* ordered In0.25Al0.75As0.25Sb0.75 (Cm), (010) surface plane, 6.5 Å film: HSEsol electron affinity 4.74 eV
* ordered Mg0.2Cd0.8O, (001)-oriented film, about 9 Å thick: hybrid DFT (HSE06) (remark: doubtful: this k-mesh is coarse for a metal) electron affinity 3.87 eV
* SrYCuSe3 (P21/m), (001) surface plane, 8.7 Å film: mTASK electron affinity 1.89 eV
* Fr2NaFeCl6 (Fm-3m), (110) surface plane, 11.0 Å film: DFT (r2SCAN) electron affinity 5.56 eV
* In2MnZr2S6 (C2/m), (010) surface plane, 16.3 Å film: hybrid DFT (HSE06) (remark: not the ground state) electron affinity 4.10 eV
* Ga4GeSb2Te (I-42m), (100) surface plane, 15.1 Å film: HISS electron affinity 3.80 eV
* cadmium fluoride (P42/mnm), (110) surface plane, 7.2 Å film: HSEsol+SOC electron affinity 4.98 eV; vs measured: CdF2 (fluorite, Fm-3m): electron affinity 4 eV (single crystal, photoemission yield)
* ordered Cs0.8K0.2H, (11-20)-oriented film, about 9 Å thick (on the ordered crystal's own axes): BEEF-vdW electron affinity 1.54 eV
* CsAc2F7 (Cmmm), (100) surface plane, 7.8 Å film: DFT-PBEsol electron affinity 1.64 eV
* Ga2BP3 (P3m1), (11-20) surface, 7.3 Å film: HISS electron affinity 4.17 eV
* iridium diphosphide (P21/c), (010) surface plane, 14.5 Å film: hybrid DFT (HSE06) electron affinity 4.95 eV
* Ba2Au2Sn (Immm), (100) surface plane, 4.8 Å film: DFT-PBEsol electron affinity 2.66 eV
* K5H3F2 (C2/m), (110) surface plane, 14.6 Å film: DFT (r2SCAN) electron affinity 0.48 eV
* K2AgCoH6 (P-3m1), (11-20) surface plane, 8.4 Å film: DFT (r2SCAN) electron affinity 2.23 eV
* barium stannate (C2/c), (010) surface plane, 10.4 Å film: hybrid DFT (HSE06) electron affinity 2.00 eV; vs measured: BaSnO3 (Pm-3m): electron affinity 3.91 eV
* Mo3S3SeTe2 (Cm), 2D form, 2 layers: DFT (LDA) (remark: doubtful) electron affinity 3.78 eV
* copper gallium telluride (P3m1), (11-20) surface plane, 4.2 Å film: DFT (r2SCAN) electron affinity 3.38 eV
* pyroxene CaZnGe2O6, (001) surface plane, 10.5 Å film: hybrid DFT (HSE06) electron affinity 3.01 eV
* AuInTe2 (Pccm), 2D form, 4 layers: r²SCAN+rVV10 electron affinity 4.55 eV
* HgBiAs, (11-20) film, about 8 Å thick: v2-sregTM electron affinity 3.83 eV
* BaZnOS (Pca21), (100) surface, 6.2 Å film: HSEsol electron affinity 1.57 eV
* RaCa2As2 (P-3m1), (10-11) surface, 11.2 Å film: DFT (r2SCAN) electron affinity 1.55 eV
* RbScO2 (I-42d), (110) surface, 8.4 Å film: HISS electron affinity 1.15 eV
* potassium hexafluorobromate (R-3m), (11-20) surface plane, 11.5 Å film: r²SCAN+rVV10 electron affinity 4.46 eV
* Pb3SSeTe (C2/m), (110) surface, 12.4 Å film: hybrid DFT (HSE06) electron affinity 3.47 eV
* RbAgO2 (C2/c), (100) surface plane, 6.5 Å film: vdW-DF-C09 electron affinity 1.52 eV
* BeHgS2 (R3m), (11-20) surface, 5.6 Å film: r²SCAN+D4 electron affinity 4.09 eV
* zinc telluride (Pmmn), (010) surface plane, 6.6 Å film: DFT-PBEsol electron affinity 3.84 eV; vs measured: ZnTe (zincblende, F-43m): electron affinity 3.53 eV
* BaMg2As2 (I4/mmm), (100) surface plane, 8.6 Å film: DFT-PBEsol electron affinity 3.44 eV
* CaTiF6 (C2/m), (010) surface, 11.6 Å film: hybrid DFT (HSE06) electron affinity 4.23 eV
* indium monosulfide (R-3m), 2D form, 4 layers: HSE06+D3 electron affinity 4.45 eV
* Tl2ZnSiTe4 (I-42m), (100) surface, 8.3 Å film: DFT (LDA) electron affinity 4.82 eV